Calculated properties

With r²SCAN, we obtain for InMn8Zr3 [#156] a N_4d(E_F) of Zr in states/(eV·Zr atom) of 0.79, a N_3d(E_F) of Mn in states/(eV·Mn atom) of 0.50, a N_5s(E_F) of In in states/(eV·In atom) of 0.018 and a N_5p(E_F) of In in states/(eV·In atom) of 0.26. Calculations on Zn3Cu2Ce [#191] with r²SCAN yield a N_5d(E_F) of Ce in states/(eV·Ce atom) of 1.06, a N_4f(E_F) of Ce in states/(eV·Ce atom) of 1.37, a N_3d(E_F) of Cu in states/(eV·Cu atom) of 0.092 and a N_3d(E_F) of Zn in states/(eV·Zn atom) of 0.010.